Computed values

Within r²SCAN+rVV10, CH₇P₇S₄ in Pc is found to have a calculated smallest direct gap of 1.412 eV.
Within GGA-PBEsol, Ba₂SnPbO₆ in P4/mmm is found to have an energy of formation of -2.02 eV/atom.
CaLa₂Ag₆ in P6/mmm was studied in OFR2 (remark: doubtful: it includes the strain energy of another functional's geometry), where its energy of formation equals -0.25 eV/atom.
SrAg₂SnS₃Se in P2₁ was studied in SevenNet-0 (machine-learned potential), where its volume equals 25.5 Å³/atom.
KBaAs in P6̄2m was studied in MN12-SX, where its mean electron mass equals 0.23 m_e.
H4MnSb3NS6 in R3 was studied in GGA-PBEsol, where its lowest optical phonon at the zone centre (negative if imaginary) equals 70.71 cm⁻¹.
Within LDA, Sr₄WSnO₈ in P4/mmm is found to have a density of states within about 0.4 eV of the Fermi level of 0.200 states/eV per atom.
Within GGA-PBEsol, Hf₃TiS₈ in R3̄m is found to have a hole mass (harmonic mean over directions) of 0.288 m_e.
Within GGA-PBEsol, Ga₂B₂As₃Sb in P3m1 (-1% biaxial strain in the (10-10) plane) is found to have a volume of 18.8 Å³/atom.
Within GW (G0W0 from HSE06), MgGaF₅ in C2/c (-2.4% biaxial strain in the (100) plane) is found to have a calculated band gap of 10.80 eV.
Within PET-MAD-S 1.6 (machine-learned potential), Ag2CuAl5 in Cmmm (-2.25% biaxial strain in the (010) plane) is found to have a volume of 15.1 Å³/atom.
LaYTa2O8 in C2 (+1% biaxial strain in the (001) plane) was studied in MACE-MPA-0 (machine-learned potential), where its energy relative to the unstrained cell equals 1.504 meV/atom and its mean in-plane stress, positive in tension equals 1.722 GPa.
Mn3Pt2Pd5 in P4/mmm was studied in PET-OMat-S (machine-learned potential), where its bulk modulus equals 91 GPa.
Within revTPSS, HgZnSTe in R3m is found to have a calculated band gap of 0.00 eV.
Within r²SCAN, Mn₈Sn in I4/mmm (-1% uniaxial strain along [001]) is found to have a density of states within about 0.2 eV of the Fermi level of 0.999 states/eV per atom, an energy relative to the unstrained cell of 0.682 meV/atom and a uniaxial stress, positive in tension of -1.754 GPa.
scandium disilicide in Fm3̄m was studied in rSCAN, where its density of states within about 0.2 eV of the Fermi level equals 0.469 states/eV per atom and its mean Fermi velocity equals 7.905 10⁵ m/s.